r2SCAN gives 2H-Ag a mean Bader charge (Ag) of 0.00 e.
r2SCAN+rVV10 predicts that ordered Sr2.5Ca0.5As2 in No. 71 has a mean Bader charge (Sr) of 1.38 e, a mean Bader charge (Ca) of 1.46 e and a mean Bader charge (As) of -2.09 e.
r2SCAN+rVV10 predicts that BiSe2 in No. 1 has a mean Bader charge (Bi) of 1.11 e and a mean Bader charge (Se) of -0.56 e.
r2SCAN+rVV10 predicts that C7H11O15S2Sc3 in No. 2 has a mean Bader charge (Sc) of 2.19 e, a mean Bader charge (H) of 0.49 e, a mean Bader charge (C) of 0.20 e, a mean Bader charge (O) of -1.34 e and a mean Bader charge (S) of 3.40 e.
r2SCAN+rVV10 predicts that C8H36N4O16P4 in P-1 has a mean Bader charge (C) of -0.08 e, a mean Bader charge (H) of 0.39 e, a mean Bader charge (P) of 3.65 e, a mean Bader charge (O) of -1.45 e and a mean Bader charge (N) of -1.16 e.
r2SCAN predicts that Y12Cu6Sn in Im-3 has a mean Bader charge (Y) of 1.26 e, a mean Bader charge (Cu) of -1.90 e and a mean Bader charge (Sn) of -2.49 e.
r2SCAN gives LaNiSn3 in No. 65 a mean Bader charge (La) of 1.44 e, a mean Bader charge (Ni) of -0.59 e and a mean Bader charge (Sn) of -0.28 e.
r2SCAN+rVV10 predicts that ordered MoSe0.5S1.5 in No. 156 has a mean Bader charge (Mo) of 1.25 e, a mean Bader charge (Se) of -0.49 e and a mean Bader charge (S) of -0.67 e.